First-principles data

We ran r2SCAN+U+rVV10 on AgVNO5 (space group C2) and found that its volume is 12.1 Å³/atom. We ran r2SCAN+rVV10 on monoclinic TcMoBr₇ (space group No. 12) and found that its volume is 26.3 Å³/atom. We ran r2SCAN on cubic AuOs₃Hf₄ (space group No. 229) and found that its density is 17.43 g/cm³, its energy above competing phases is 109 meV/atom, its cohesive energy is 7.27 eV/atom and its states at Fermi level is 0.43 per eV per atom. We ran HSE06 on Na2Bi3Sc2TiOs3O18 (space group P3) and found that its energy of formation is -1.77 eV/atom. We ran r2SCAN on cubic NbGe (space group No. 198) and found that its volume is 16.9 Å³/atom. When hexagonal Ir₃Ca (space group No. 194) is calculated with r2SCAN, the calculated band gap is 0.00 eV. We ran r2SCAN on trigonal Ni₃MnY₂ (space group No. 164) and found that its net moment is 0.00 μB/atom. We ran PBEsol on VInO₄-V and found that its density is 5.81 g/cm³ and its energy above competing phases is 46 meV/atom. Measurements on VInO4 (phase not stated) find a density of 4.61 g/cm³ (crystalline phase). When tetragonal ZnPd₂Ni(110) (space group No. 123) is calculated with r2SCAN, the surface energy is 1.48 J/m2. We ran r2SCANh on rhombohedral HfMnO₃ (space group No. 148) and found that its volume is 12.1 Å³/atom. When rhombohedral TeO₃(011̄2) (space group No. 167) is calculated with r2SCAN, the surface energy is 1.45 J/m2. When La4Sb3As (space group Pm-3m) is calculated with r2SCAN with spin-orbit coupling, the inversion energy by r2SCAN (negative if inverted) is -0.31 eV. We ran r2SCAN on CsPbAsSe3 (space group P213) and found that its volume is 38.7 Å³/atom. We ran r2SCAN on tetragonal SnAlCr₂Ti₄ (space group No. 122) and found that its density is 5.51 g/cm³, its energy above competing phases is 11 meV/atom, its cohesive energy is 4.35 eV/atom and its states at Fermi level is 0.46 per eV per atom. We ran r2SCAN+rVV10 on MgZnNiPtS4 (space group Pm) and found that its density is 5.52 g/cm³, its energy above competing phases is 65 meV/atom, its cohesive energy is 4.21 eV/atom and its states at Fermi level is 0.24 per eV per atom. When tetragonal ZnCo (space group No. 123) is calculated with r2SCAN (remark: the magnetic order is undecided), the net moment is 0.69 μB/atom.